Within LDA, the Cl_S defect in Al4 S1 Se3 in P3m1 (1 in every 4 substituted) is found to have a calculated max. energy gap near E_F of 0.503 eV and a calculated E_LUMO − E_HOMO of 0.000 eV. Within RPBE, Bi substituting for Sn (next to 4 Hf, 4 Ni and 2 Ti) in HfTiNi2Sn2 in Pmn21 (1 in 8) (remark: doubtful: it includes the strain energy of another functional's geometry) is found to have a substitution energy of 0.9 eV. The (110) facet of B2 VMn (8.1 Å thick layer) was studied in MACE-MPA-0 (machine-learned potential), where its surface formation energy equals 2.7 J/m2. Within PBEsol, Co1 Cu5 in P2/m is found to have a mean density of states in a window of roughly ±0.2 eV centred on E_F of 0.543 states/eV per atom, a spin polarization near E_F of -37.85 % and a largest single-site spin moment (m_max) of 1.335 Bohr magnetons.